First-principles data

Crystal  Symmetry  System  Theory  Remark  Result
CdRu₂P  Cmcm  -  PBEsol  -  density of states within about 0.2 eV of the Fermi level 0.708 states/eV per atom
Cr₃Rh₄  I4/mmm  -  r2SCAN  -  lattice constant a 2.639 Å; lattice constant c 25.76 Å; density 10.51 g/cm³; mean distance to the nearest neighbour 2.541 Å
Ta3Zr3VBi2  P-62m  -  SOGGA  -  formation energy -0.10 eV/atom
V₆CSb  R3̄  -  r2SCAN  -  formation energy -0.16 eV/atom
CoFCl  P2₁/m  spins up-down-up-down  LDA  -  net magnetic moment 0.00 μB/atom
NbPt₂  Immm  -  HSE06  -  density of states within about 0.2 eV of the Fermi level 0.412 states/eV per atom; mean Fermi velocity 7.987 10⁵ m/s; shear modulus (Hill average) 123.0 GPa; Young's modulus (Hill average) 320.7 GPa; Poisson's ratio (Hill average) 0.304; longitudinal speed of sound in a polycrystal 5.051 km/s
Tl₃AsS₃  R3m  -  PBEsol  -  theoretical band gap 0.72 eV
In₇As₃Sb₄  R3  -  PBEsol  -  volume 31.8 Å³/atom
Cd₃Hg₂ZnS₆  P3m1  -  MACE-MPA-0 (machine-learned potential)  -  elastic constant C44 13.84 GPa; Poisson's ratio (Hill average) 0.359; longitudinal speed of sound in a polycrystal 3.665 km/s; transverse speed of sound in a polycrystal 1.719 km/s; elastic Debye temperature 195.6 K
Sr₃Ru₂Se₇  I4/mmm  -  GAM  -  volume 26.6 Å³/atom
Si₃TeO₈  C2  on the lattice of TeSe3O8  HSE06  -  mean electron effective mass 1.57 m_e
YCo₂Si₂  I4/mmm  at 20 GPa  HSE06  -  density of states within about 0.2 eV of the Fermi level 0.221 states/eV per atom
β-WC  -  -  r2SCAN  without LO-TO splitting  highest zone-center phonon frequency 380 cm-1
VW₇  P4/mmm  -  HSE12  -  lowest optical phonon at the zone centre (negative if imaginary) 131.1 cm⁻¹
LaScO₃  P3m1  on the lattice of LaYO3  PBEsol  without LO-TO splitting  highest zone-center phonon frequency 580 cm-1
LaPtSbO₆  P3̄1c  -  PBEsol  doubtful  hole mass (harmonic mean over directions) 2.670 m_e